DFT results

| Compound | Symmetry | Case | Method | Remark | Result |
|---|---|---|---|---|---|
| Mn3Ni | I4/mmm | (100) surface, 5.2 Å film | DFT (PBEsol) | doubtful | density of states within about 0.2 eV of the Fermi level 1.175 states/eV per atom; spin polarisation near the Fermi level -15.62 %; largest spin moment on one atom 2.722 μB |
| HfZr5In6(001) | Immm, orthorhombic | 19.8 Å thick | r2SCAN+SOC | - | density of states within about 0.2 eV of the Fermi level 0.686 states/eV per atom |